compound & space group & case & theory & remark & N↑ − N↓ in the atom's Voronoi cell [electrons] \\
\hline
diamond cubic Si & Fd-3m & carbon–nitrogen defect pair (C$_{i}$–N$_{i}$), charge 0, spin 1/2, about Cs symmetry, nucleus: C with 3 Si at 1.79 to 1.84 Å, part of the defect and with the most spin & r²SCAN on HSE06 geometries & - & 0.548 \\
4H-SiC & - & nitrogen–hydrogen defect pair (N$_{C}$–H$_{i}$), 4H polytype, charge +1, spin 1/2, on the quasi-cubic site of C, about Cs symmetry, nucleus: Si with 4 C at 1.88 to 1.89 Å, 3.99 Å from the atom with the most spin & r²SCAN on HSE06 geometries & this charge is never the stable one & 0.014 \\